monoclinic ordered W$_{0.5}$Mo$_{4.5}$Ge$_{3}$ (No. 5), Pb$_{Mo}$ defect (6-fold site), 1 in 18; WC (remark: doubtful: it includes the strain energy of another functional's geometry); ΔE$_{sub}$ 4.37 eV